A neutral Te vacancy (site 2 of 4) in Mg2Zn5Te7 in Imm2 (28-atom cell, from the pure elements) was studied in SevenNet-0+D3(BJ) (machine-learned potential), where its ΔE_f equals 3.00 eV.

Within r²SCAN, the neutral oxygen vacancy (next to 2 Fe) in trigonal Fe2MgBa3O9 in P-3m1, No. 164 (relative to the pure elements, supercell of 30 atoms) is found to have a ΔE_f of 0.78 eV.

Within BEEF-vdW, neutral copper on the palladium site (next to 6 Cu and 6 Pd) in tetragonal Cu4Pd5 in I4/mmm, No. 139 (Cu-rich case, periodic cell with 27 atoms) (remark: doubtful: it includes the strain energy of another functional's geometry) is found to have a ΔE_f of -0.43 eV.

Within PBEsol, the neutral aluminum vacancy (next to 6 Al and 6 Ti) in rhombohedral Al2WTi4C3 in R3m, No. 160 (relative to the pure elements, supercell of 40 atoms) is found to have a ΔE_f of 3.16 eV.

Within PET-OMat-S (machine-learned potential), neutral scandium on the hafnium site (site 2 of 3) in monoclinic Hf5ScN6 in C2/m, No. 12 (relative to the pure elements, supercell of 36 atoms) is found to have a ΔE_f of -0.66 eV.

A neutral oxygen interstitial in tetragonal WCuBa2O6 in I4/mmm, No. 139 (relative to the pure elements, supercell of 30 atoms) was studied in r²SCAN, where its ΔE_f equals 2.16 eV.

A neutral Ca-on-Ni antisite in CaNi4Al8 in C2/m (26-atom cell, from the pure elements) was studied in LDA (remark: doubtful: it includes the strain energy of another functional's geometry), where its ΔE_f equals 3.76 eV.

Neutral tin on the antimony site in tetragonal SnLa4Sb2 in I-42d, No. 122 (relative to the pure elements, supercell of 28 atoms) was studied in PBEsol, where its ΔE_f equals 0.84 eV.